{"formula": "Cs2GeSb2", "sg": "C2/c", "case": "Sn substituting for Ge, 1 in 6", "xc": "TPSSh", "computed widest gap near the Fermi level [eV]": 1.083, "computed gap between filled and empty levels [eV]": 1.083}